Calculated properties

According to DFT (PBEsol), GaAl3Rh8Fe2Ag2 (I4/mmm) has an energy of mixing from AgFeRh4Al2 and AgFeRh4Ga2 in the P4/mmm structure of 1.867 meV/atom, a Poisson's ratio (Hill average) of 0.339, a longitudinal speed of sound in a polycrystal of 5.605 km/s, a transverse speed of sound in a polycrystal of 2.770 km/s and an elastic Debye temperature of 386.9 K.